Calculated properties

r²SCAN run on ZrAl4C4 (space group P-3m1, No. 164) finished: volumetric mass density = 3.86 g/cm3, formation energy with respect to competing phases = 18 meV atom⁻¹, cohesive energy Ec = 6.01 eV atom⁻¹, total DOS at the Fermi energy = 0.14 per eV per atom
r²SCAN run on Mn2CoB2 (space group P4/mbm, No. 127) finished: volumetric mass density = 6.97 g/cm3, formation energy with respect to competing phases = 9 meV atom⁻¹, cohesive energy Ec = 5.12 eV atom⁻¹, total DOS at the Fermi energy = 0.34 per eV per atom
r²SCAN run on V2C (space group P-3m1) finished: volumetric mass density = 5.86 g/cm3, formation energy with respect to competing phases = 12 meV atom⁻¹, cohesive energy Ec = 6.21 eV atom⁻¹, total DOS at the Fermi energy = 0.35 per eV per atom [measured: density = 5.75 g/cm³ (Mo2C type, x-ray)]
r²SCAN run on V2SiC (space group P63/mmc) finished: volumetric mass density = 5.27 g/cm3, formation energy with respect to competing phases = 41 meV atom⁻¹, cohesive energy Ec = 5.99 eV atom⁻¹, total DOS at the Fermi energy = 0.48 per eV per atom
r2SCAN+rVV10 run on BeCdSn2Sb4 (space group I-42m, No. 121) finished: volumetric mass density = 5.69 g/cm3, formation energy with respect to competing phases = 8 meV atom⁻¹, cohesive energy Ec = 2.95 eV atom⁻¹
r²SCAN run on Ti2Co (space group Fd-3m) finished: volumetric mass density = 5.86 g/cm3, formation energy with respect to competing phases = 65 meV atom⁻¹, cohesive energy Ec = 4.91 eV atom⁻¹, total DOS at the Fermi energy = 0.93 per eV per atom
r²SCAN run on Ca3YPt4 (space group I4/mmm, No. 139) finished: volumetric mass density = 9.83 g/cm3, formation energy with respect to competing phases = 30 meV atom⁻¹, cohesive energy Ec = 5.18 eV atom⁻¹, total DOS at the Fermi energy = 0.31 per eV per atom
r²SCAN run on K2ThMo3O12 (space group C2/c) finished: volumetric mass density = 4.72 g/cm3, formation energy with respect to competing phases = -4 meV atom⁻¹, cohesive energy Ec = 5.82 eV atom⁻¹ [measured: density = 4.75 g/cm³ (monoclinically distorted scheelite, experimental)]
r2SCAN+rVV10 run on Ag2HgSiSe2S2 (space group C2, No. 5) finished: volumetric mass density = 5.85 g/cm3, formation energy with respect to competing phases = 41 meV atom⁻¹, cohesive energy Ec = 3.28 eV atom⁻¹
r2SCAN+rVV10 run on zinc telluride (space group F-43m, No. 216) finished: volumetric mass density = 5.70 g/cm3, formation energy with respect to competing phases = -363 meV atom⁻¹, cohesive energy Ec = 2.63 eV atom⁻¹ [measured: density = 5.72 g/cm³, cohesive energy = 104.6 kcal/mol (atomization energy per formula unit)]
r2SCAN+rVV10 run on Pr3Si2S8I (space group C2/c) finished: volumetric mass density = 4.24 g/cm3, formation energy with respect to competing phases = -36 meV atom⁻¹ [measured: density = 4.326 g/cm³ (monoclinic, single crystal, calculated from X-ray cell)]
r2SCAN+rVV10 run on TlPb3Se4 (space group Pm-3m, No. 221) finished: volumetric mass density = 8.33 g/cm3, formation energy with respect to competing phases = 18 meV atom⁻¹, cohesive energy Ec = 3.38 eV atom⁻¹, total DOS at the Fermi energy = 0.25 per eV per atom